Computed values

According to rev-vdW-DF2//r²SCAN+rVV10, the etch step (*Si)2SiCl2 + Cl2(g) → (*Si)SiCl3 + *SiCl (Cl2 breaking the Si-Si back bond; once the site has reacted with 1 Cl2) on (2×1) Si0.5Ge0.5(100) with one chlorine atom chemisorbed on each atom of the surface dimers (Si site with initial bond lengths Si–Cl 2.04 and 2.06 Å, Si–Si 2.33 and 2.33 Å, cleavage of the 2.33 Å bond, 1.22 nm² surface cell) (remark: not checked against measurements; includes the strain of a crowded layer; one random arrangement of the alloy) has a pre-reaction adsorption energy (negative = favorable) of -0.20 eV and a reaction energy from separated reactants to product of -2.43 eV.
At the HSE06-D3(BJ)//r²SCAN+rVV10 level, the etch step (*Ge)(*GeF)2GeF + NH3(g) → (*Ge)(*GeF)2Ge(NH2) + HF(g) (NH3 replacing F) on Ge(110), with one F on each top Ge atom (1.36 nm² cell) (remark: not checked against measurements) shows a pre-reaction adsorption energy, negative for a bound state of -0.90 eV, a ΔE_rxn (separated reactants → separated products) of 0.05 eV, a reaction energy from the separated reactants to the separated products, at the best site found of -0.03 eV, a reaction energy from the separated reactants to the adsorbed products, before desorption of -0.29 eV and a reaction energy of the product desorption step of 0.33 eV.
According to r²SCAN+rVV10, the ligand transfer O* + SOF2 → O-SOF* + F*, which hands F to a top Hf atom (originally bonded to 6 O) on clean monoclinic HfO2(-111) surface (1.31 nm² surface cell) (remark: not checked against measurements) has a pre-reaction adsorption energy, negative for a bound state of -1.14 eV and a reaction energy from the separated reactants to the product of -2.72 eV.
At the RPBE//r²SCAN+rVV10 level, the reaction Ta-N-H* + AlMe3 → Ta-N-AlMe2* + CH4 (next cycle's ligand exchange; following N-H* + TaCl5 → N-TaCl4* + HCl and then N-TaCl4* + NH3 → N-TaCl3(NH2)* + HCl and then N-TaCl3(NH2)* + NH3 → N-TaCl2(NH2)2* + HCl and then N-TaCl2(NH2)2* + NH3 → N-TaCl(NH2)3* + HCl and then N-TaCl(NH2)3* + NH3 → N-Ta(NH2)4* + HCl; the grafted Ta is bonded to one NH of the surface) on β-Si3N4(0001) with 6.0 NH2 and 6.0 NH per nm² (1.50 nm² cell) (remark: not checked against measurements) shows an adsorption energy prior to reaction (negative values indicate binding) of -0.67 eV, a ΔE_rxn (separated reactants → separated products) of -1.67 eV, a reaction energy from separated reactants to separated products at the most favorable site found of -1.80 eV, a reaction energy from isolated reactants to adsorbed products (before desorption) of -1.63 eV and an energy cost of releasing the product molecule from the surface into the gas phase of -0.05 eV.